Crystal  Symmetry  Functional  Result  measured
orthorhombic SbOF3  Cmcm  r2SCAN+rVV10 shifted to the HSE06 gap  long-wavelength refractive index 1.62; optical permittivity ε_opt 2.63; n(589 nm) 1.64; optical anisotropy Δn in the long-wavelength limit 0.009; Δn at 589 nm 0.010; V-number 39  -
C8H10O8P2U  P21/c  r2SCAN+rVV10 shifted to the HSE06 gap  long-wavelength refractive index 1.74; optical permittivity ε_opt 3.01; n(589 nm) 1.77; optical anisotropy Δn in the long-wavelength limit 0.161; Δn at 589 nm 0.176; V-number 28  -
triclinic PuCaLi2Cl8  P-1  r2SCAN+rVV10 shifted to the HSE06 gap  long-wavelength refractive index 1.75; optical permittivity ε_opt 3.05; n(589 nm) 1.79; optical anisotropy Δn in the long-wavelength limit 0.083; Δn at 589 nm 0.102; direct absorption edge (α = 1 μm⁻¹) 3.10 eV  -
η-uranium(VI) oxide  -  r2SCAN shifted to the HSE06 gap+SOC  long-wavelength refractive index 2.27; optical permittivity ε_opt 5.14; n(589 nm) 2.37; optical anisotropy Δn in the long-wavelength limit 0.131; Δn at 589 nm 0.117; V-number 16  -
monoclinic BeTlRbBr4  P2_1/m  r2SCAN shifted to the HSE06 gap+SOC  long-wavelength refractive index 1.88; optical permittivity ε_opt 3.53; n(589 nm) 1.93; optical anisotropy Δn in the long-wavelength limit 0.023; Δn at 589 nm 0.027; V-number 25  -
(H3O)2GeF6·2H2O  P21/c  r2SCAN+rVV10 shifted to the HSE06 gap  long-wavelength refractive index 1.40; optical permittivity ε_opt 1.96; n(589 nm) 1.40; optical anisotropy Δn in the long-wavelength limit 0.021; Δn at 589 nm 0.021; V-number 110  -
tetragonal FeAs2O4  P4_2/mbc  r2SCAN+U shifted to the HSE06 gap  long-wavelength refractive index 1.99; optical permittivity ε_opt 3.94; n(589 nm) 2.05; optical anisotropy Δn in the long-wavelength limit 0.094; Δn at 589 nm 0.099; V-number 20  -
MnIn2F6  P-1  r2SCAN+U shifted to the HSE06 gap  long-wavelength refractive index 1.74; optical permittivity ε_opt 3.02; n(589 nm) 1.78; optical anisotropy Δn in the long-wavelength limit 0.166; Δn at 589 nm 0.214; V-number 21  -
trigonal GaSc2F9  P-3m1  r2SCAN shifted to the HSE06 gap  long-wavelength refractive index 1.41; optical permittivity ε_opt 1.99; n(589 nm) 1.42; optical anisotropy Δn in the long-wavelength limit 0.001; Δn at 589 nm 0.001; V-number 83  -
cubic ordered AlSb0.25As0.75  P-43m  r2SCAN+rVV10 shifted to the HSE06 gap  long-wavelength refractive index 2.94; optical permittivity ε_opt 8.64; n(589 nm) 3.23; direct absorption edge (α = 1 μm⁻¹) 2.56 eV; computed absorption threshold measured from the band-gap energy 1.20 eV; direct absorption edge (α = 10 μm⁻¹) 3.17 eV  -
triclinic nickel(II) titanate  P1  r2SCAN+U shifted to the HSE06 gap  long-wavelength refractive index 2.26; optical permittivity ε_opt 5.12; n(589 nm) 2.35; optical anisotropy Δn in the long-wavelength limit 0.094; Δn at 589 nm 0.103; V-number 20  -
Cs2LiCmCl6  Fm-3m  r2SCAN+rVV10 shifted to the HSE06 gap  long-wavelength refractive index 1.71; optical permittivity ε_opt 2.92; n(589 nm) 1.73; V-number 50; direct absorption edge (α = 1 μm⁻¹) 6.25 eV; computed absorption threshold measured from the band-gap energy 0.16 eV  -
monoclinic In4Bi2S9  P2_1/m  r2SCAN shifted to the HSE06 gap+SOC  long-wavelength refractive index 2.89; optical permittivity ε_opt 8.37; n(589 nm) 3.32; optical anisotropy Δn in the long-wavelength limit 0.119; Δn at 589 nm 0.175; direct absorption edge (α = 1 μm⁻¹) 2.28 eV  -
tetragonal thorium(IV) chloride  I4_1/a  r2SCAN+rVV10 shifted to the HSE06 gap  long-wavelength refractive index 1.92; optical permittivity ε_opt 3.70; n(589 nm) 1.96; optical anisotropy Δn in the long-wavelength limit 0.052; Δn at 589 nm 0.058; V-number 34  -
tetragonal Sr4SbTe2Br  I4/mmm  r2SCAN+rVV10 shifted to the HSE06 gap  long-wavelength refractive index 2.42; optical permittivity ε_opt 5.86; n(589 nm) 2.77; optical anisotropy Δn in the long-wavelength limit 0.044; Δn at 589 nm 0.009; direct absorption edge (α = 1 μm⁻¹) 1.77 eV  -
trigonal ZnBiRbF6  P-31c  r2SCAN shifted to the HSE06 gap  long-wavelength refractive index 1.52; optical permittivity ε_opt 2.31; n(589 nm) 1.54; optical anisotropy Δn in the long-wavelength limit 0.040; Δn at 589 nm 0.042; V-number 44  -
Pr2ThS5  Pnma  r2SCAN shifted to the HSE06 gap  long-wavelength refractive index 2.65; optical permittivity ε_opt 7.02; n(589 nm) 2.83; optical anisotropy Δn in the long-wavelength limit 0.040; Δn at 589 nm 0.052; direct absorption edge (α = 1 μm⁻¹) 2.76 eV  -
RbAgHfS3  P21/m  r2SCAN shifted to the HSE06 gap  long-wavelength refractive index 2.39; optical permittivity ε_opt 5.73; n(589 nm) 2.59; optical anisotropy Δn in the long-wavelength limit 0.217; Δn at 589 nm 0.313; direct absorption edge (α = 1 μm⁻¹) 2.55 eV  -
orthorhombic Cs2N2O5  Ima2  r2SCAN shifted to the HSE06 gap  long-wavelength refractive index 1.59; optical permittivity ε_opt 2.52; n(589 nm) 1.61; optical anisotropy Δn in the long-wavelength limit 0.124; Δn at 589 nm 0.135; V-number 44  -
orthorhombic potassium sulphamate  Pbcm  r2SCAN shifted to the HSE06 gap  long-wavelength refractive index 1.54; optical permittivity ε_opt 2.36; n(589 nm) 1.55; optical anisotropy Δn in the long-wavelength limit 0.038; Δn at 589 nm 0.039; V-number 81  refractive index 1.49 (at 589 nm, middle principal value)
rhombohedral Np3YLi4Se8  R-3m  r2SCAN shifted to the HSE06 gap  long-wavelength refractive index 2.63; optical permittivity ε_opt 6.93; n(589 nm) 3.05; optical anisotropy Δn in the long-wavelength limit 0.320; Δn at 589 nm 0.670; direct absorption edge (α = 1 μm⁻¹) 1.47 eV  -
triclinic C14H14Cu2I2N4  P-1  r2SCAN+rVV10 shifted to the HSE06 gap  long-wavelength refractive index 1.98; optical permittivity ε_opt 3.91; n(589 nm) 2.13; optical anisotropy Δn in the long-wavelength limit 0.358; Δn at 589 nm 0.488; direct absorption edge (α = 1 μm⁻¹) 2.48 eV  -
C8H18I4Si2  P-1  r2SCAN+rVV10 shifted to the HSE06 gap  long-wavelength refractive index 1.86; optical permittivity ε_opt 3.44; n(589 nm) 1.91; optical anisotropy Δn in the long-wavelength limit 0.163; Δn at 589 nm 0.190; V-number 23  -
monoclinic VMgAs2O7  P2_1/c  r2SCAN+U shifted to the HSE06 gap  long-wavelength refractive index 1.89; optical permittivity ε_opt 3.56; n(589 nm) 1.93; optical anisotropy Δn in the long-wavelength limit 0.065; Δn at 589 nm 0.074; V-number 30  -
monoclinic Tl3Fr2F5  C2/m  r2SCAN shifted to the HSE06 gap  long-wavelength refractive index 1.84; optical permittivity ε_opt 3.39; n(589 nm) 1.90; optical anisotropy Δn in the long-wavelength limit 0.025; Δn at 589 nm 0.043; V-number 20  -
monoclinic Cu2GeO3  Cc  r2SCAN shifted to the HSE06 gap  long-wavelength refractive index 2.19; optical permittivity ε_opt 4.80; n(589 nm) 2.33; optical anisotropy Δn in the long-wavelength limit 0.097; Δn at 589 nm 0.189; direct absorption edge (α = 1 μm⁻¹) 1.71 eV  -
trigonal Mn2CaK3Br9  P-3m1  r2SCAN+U+rVV10 shifted to the HSE06 gap  long-wavelength refractive index 1.79; optical permittivity ε_opt 3.21; n(589 nm) 1.83; optical anisotropy Δn in the long-wavelength limit 0.001; Δn at 589 nm 0.000; V-number 28  -
C12H9ClN4Pt  C2/c  r2SCAN+rVV10 shifted to the HSE06 gap  long-wavelength refractive index 1.97; optical permittivity ε_opt 3.87; n(589 nm) 2.06; optical anisotropy Δn in the long-wavelength limit 0.537; Δn at 589 nm 0.642; V-number 13  -
tetragonal CuAgTl2Cl4  I-42m  r2SCAN shifted to the HSE06 gap+SOC  long-wavelength refractive index 2.15; optical permittivity ε_opt 4.62; n(589 nm) 2.25; optical anisotropy Δn in the long-wavelength limit 0.122; Δn at 589 nm 0.180; direct absorption edge (α = 1 μm⁻¹) 2.47 eV  -
orthorhombic Fe2Li2SiO6  C222  r2SCAN+U shifted to the HSE06 gap  long-wavelength refractive index 1.70; optical permittivity ε_opt 2.88; n(589 nm) 1.74; optical anisotropy Δn in the long-wavelength limit 0.031; Δn at 589 nm 0.035; V-number 24  -
K4NpS5  I4/m  r2SCAN+rVV10 shifted to the HSE06 gap  long-wavelength refractive index 2.31; optical permittivity ε_opt 5.35; n(589 nm) 2.69; optical anisotropy Δn in the long-wavelength limit 0.058; Δn at 589 nm 0.881; direct absorption edge (α = 1 μm⁻¹) 1.78 eV  -
K3GaS3  C2/m  r2SCAN+rVV10 shifted to the HSE06 gap  long-wavelength refractive index 1.89; optical permittivity ε_opt 3.59; n(589 nm) 1.95; optical anisotropy Δn in the long-wavelength limit 0.067; Δn at 589 nm 0.076; V-number 21  -